Computed values

compound  space group  case  functional  calculated energy band gap [eV]
LaCu2P2  -  (10-11)-cut slab, ca. 12 Å thick, in the ordered crystal's own setting  HSE06 hybrid DFT  0.00
NdRu2CP  Cmcm, no. 63  -  TASK  0.00
LuPd3Au  Cm, no. 8  -  GGA-PBEsol  0.00
WRu5  -  (10-10)-cut slab, ~8 Å slab cut parallel to {11-20} of the hexagonal parent structure, with Ir occupying the outermost Ru sites  r2SCAN meta-GGA  0.00
VTe2H  R3m, no. 160  free-standing 2D crystal, thickness of 3 layers  DFT-LDA  0.65
SrMgZnGa2(100)  I-4m2, no. 119  8.7-Å-thick slab  r2SCAN meta-GGA  0.00
Mg6Y6PdPtAg2Al2  P-6  -  HSEsol  0.00
Co4Ni3Pt3  Cmmm  -  HSE06 hybrid DFT  0.00
Ca5Pd4Ag(110)  P4/mmm, no. 123  5.0-Å-thick slab  HSE12s  0.00
Co2Ni3As2  -  (010) film, about 11 Å thick (on the ordered crystal's own axes), with Mn for the outermost Co  N12  0.00
VWAl(11-20)  P3m1, no. 156  6.5-Å-thick slab  r2SCAN meta-GGA  0.00
InGa3PAs3  R3m  (11-20) surface, 10.1 Å film  HSE06 hybrid DFT  1.43